According to DFT-PBEsol, the V_O^{0} defect (site 3 of 3) in silicon(IV) oxide (SiO2) (No. 46) (supercell of 48 atoms) has a mean outward shift of the defect site's first shell of neighbours of -0.354 Å and a largest shift of a host atom of 0.390 Å.

According to hybrid DFT (HSE06), a (001) slab of rock-salt potassium hydride (22.4 Å thin film) (remark: doubtful: the cell, or its vacuum, may be too small for this result) has a calculated band gap of 3.82 eV.

At the DFT (LDA) level, TiSnS2Se2 (No. 10) shows a volume of 21.1 Å³/atom.

According to DFT-PBEsol, the (100) surface of Si3CGe2 (Imm2) (3.6 Å film) has a surface energy of 0.93 J/m2.